First-principles data

When the recoil ejection of SiCl from the surface of Si(100)-(2×1), with one H on each dimer atom, then modified (H replaced by Cl: 5.1 per nm²) (kick along the outward normal to the group SiCl as a whole, which has 3 Si-Si bonds to the surface and whose Si lies 1.93 Å below the highest atom, 1.18 nm² cell at 0 K) is calculated with DFT (r2SCAN) (remark: this method missed its lab check on differences between elements' cohesive energies), the energy to remove a neutral SiCl fragment to infinity without any relaxation is 6.25 eV.